Computed values

At the r2SCAN0 level, Mg2Zn2S3Te (P3m1) (at 2 GPa) shows a computed band gap of 2.11 eV.
According to HSE06, the gold tin antimonide AuSn2Sb (C2/m, no. 12) has a computed band gap of 0.00 eV.
At the HSE06 level, AlGa3As3Sb (R3m, no. 160) shows a computed band gap of 0.63 eV.
At the LDA (VWN) level, the indium gallium antimonide InGaSb2 (P4/nmm, no. 129) shows a computed band gap of 0.00 eV. In experiments on Ga0.5In0.5Sb (alloy, F-43m), the band gap is 0.34 eV.